Computed values

Formula & Space group & Method & Result \\
\hline
Y3PdGe3 & C2/m & r2SCAN & mean Bader atomic volume of yttrium 16.5 Å³; mean Bader atomic volume of palladium 22.0 Å³; mean Bader atomic volume of germanium 26.1 Å³ \\
Ba3FeN3 & P63/m & r2SCAN & mean Bader atomic volume of barium 29.4 Å³; mean Bader atomic volume of iron 14.2 Å³; mean Bader atomic volume of nitrogen 17.6 Å³ \\
Ba$_{2}$Bi$_{4}$Sb & I4/mmm, No. 139 & r2SCAN+rVV10 & mean Bader atomic volume of barium 28.6 Å³; mean Bader atomic volume of bismuth 40.6 Å³; mean Bader atomic volume of antimony 34.9 Å³ \\
Ag$_{4}$SnP$_{10}$ & R3m, No. 160 & r2SCAN & mean Bader atomic volume of silver 20.9 Å³; mean Bader atomic volume of tin 22.2 Å³; mean Bader atomic volume of phosphorus 19.8 Å³ \\
RbTcHCl6 & P1 & r2SCAN+rVV10 & mean Bader atomic volume of rubidium 28.1 Å³; mean Bader atomic volume of technetium 12.4 Å³; mean Bader atomic volume of hydrogen 2.5 Å³; mean Bader atomic volume of chlorine 28.6 Å³ \\
NaP$_{2}$Po & P2$_{1}$/m, No. 11 & r2SCAN+rVV10 & mean Bader atomic volume of sodium 10.7 Å³; mean Bader atomic volume of phosphorus 22.7 Å³; mean Bader atomic volume of polonium 48.3 Å³ \\
anorpiment (As$_{2}$S$_{3}$) & P$\bar{1}$, No. 2 & r2SCAN+rVV10 & mean Bader atomic volume of arsenic 20.9 Å³; mean Bader atomic volume of sulfur 27.3 Å³ \\
ZrAsH & P-6m2 & r2SCAN & mean Bader atomic volume of zirconium 12.8 Å³; mean Bader atomic volume of arsenic 23.1 Å³; mean Bader atomic volume of hydrogen 5.9 Å³ \\
PbPdF5 & C2/c & r2SCAN & mean Bader atomic volume of lead 21.1 Å³; mean Bader atomic volume of palladium 12.5 Å³; mean Bader atomic volume of fluorine 13.7 Å³ \\
Cs$_{2}$PbCuCl$_{5}$ & Cmc2$_{1}$, No. 36 & r2SCAN+rVV10 & mean Bader atomic volume of cesium 35.9 Å³; mean Bader atomic volume of lead 24.7 Å³; mean Bader atomic volume of copper 17.9 Å³; mean Bader atomic volume of chlorine 32.1 Å³ \\
ScMg3Rh3 & Cmmm & r2SCAN & mean Bader atomic volume of scandium 11.6 Å³; mean Bader atomic volume of magnesium 6.8 Å³; mean Bader atomic volume of rhodium 29.8 Å³ \\
Sr$_{2}$BiAlTe$_{5}$ & Cmc2$_{1}$, No. 36 & r2SCAN+rVV10 & mean Bader atomic volume of strontium 20.9 Å³; mean Bader atomic volume of bismuth 26.3 Å³; mean Bader atomic volume of aluminum 8.6 Å³; mean Bader atomic volume of tellurium 45.1 Å³ \\
BaPtSi & P213 & r2SCAN & mean Bader atomic volume of barium 26.4 Å³; mean Bader atomic volume of platinum 30.3 Å³; mean Bader atomic volume of silicon 17.8 Å³ \\
TiP2S6 & Fdd2 & r2SCAN & mean Bader atomic volume of titanium 9.0 Å³; mean Bader atomic volume of phosphorus 11.0 Å³; mean Bader atomic volume of sulfur 32.7 Å³ \\
BaSn$_{2}$Sb$_{2}$ & R$\bar{3}$m, No. 166 & r2SCAN+rVV10 & mean Bader atomic volume of barium 29.6 Å³; mean Bader atomic volume of tin 28.8 Å³; mean Bader atomic volume of antimony 41.3 Å³ \\
ScAg$_{3}$ & Pmmn, No. 59 & r2SCAN & mean Bader atomic volume of scandium 11.3 Å³; mean Bader atomic volume of silver 20.3 Å³ \\
Tm5Os4Ge10 & P4/mbm & r2SCAN & mean Bader atomic volume of thulium 15.4 Å³; mean Bader atomic volume of osmium 22.2 Å³; mean Bader atomic volume of germanium 19.1 Å³ \\
ZrNiAs & P6$_{3}$/mmc, No. 194 & r2SCAN & mean Bader atomic volume of zirconium 13.7 Å³; mean Bader atomic volume of nickel 13.6 Å³; mean Bader atomic volume of arsenic 20.4 Å³ \\
Ti$_{4}$AuAlC$_{2}$ & P$\bar{6}$m2, No. 187 & r2SCAN & mean Bader atomic volume of titanium 9.7 Å³; mean Bader atomic volume of gold 23.6 Å³; mean Bader atomic volume of aluminum 22.4 Å³; mean Bader atomic volume of carbon 13.0 Å³ \\
Hf$_{2}$(AsO$_{4}$)$_{2}$(SO$_{4}$) & Cc, No. 9 & r2SCAN & mean Bader atomic volume of hafnium 10.0 Å³; mean Bader atomic volume of arsenic 7.6 Å³; mean Bader atomic volume of sulfur 3.4 Å³; mean Bader atomic volume of oxygen 17.3 Å³ \\
TlBaPaS$_{4}$ & I4mm, No. 107 & r2SCAN+rVV10 & mean Bader atomic volume of thallium 33.7 Å³; mean Bader atomic volume of barium 29.6 Å³; mean Bader atomic volume of protactinium 18.0 Å³; mean Bader atomic volume of sulfur 33.0 Å³ \\
KNa$_{3}$Pa$_{2}$Se$_{6}$ & C2/m, No. 12 & r2SCAN+rVV10 & mean Bader atomic volume of potassium 19.5 Å³; mean Bader atomic volume of sodium 10.1 Å³; mean Bader atomic volume of protactinium 21.8 Å³; mean Bader atomic volume of selenium 39.4 Å³ \\
triclinic CeCl3·7H2O & No. 2 & r2SCAN+rVV10 & mean Bader atomic volume of cerium 17.1 Å³; mean Bader atomic volume of oxygen 17.0 Å³; mean Bader atomic volume of hydrogen 2.1 Å³; mean Bader atomic volume of chlorine 31.8 Å³ \\
RbNaHfTe$_{3}$ & C2/c, No. 15 & r2SCAN+rVV10 & mean Bader atomic volume of rubidium 31.4 Å³; mean Bader atomic volume of sodium 10.5 Å³; mean Bader atomic volume of hafnium 16.7 Å³; mean Bader atomic volume of tellurium 53.8 Å³ \\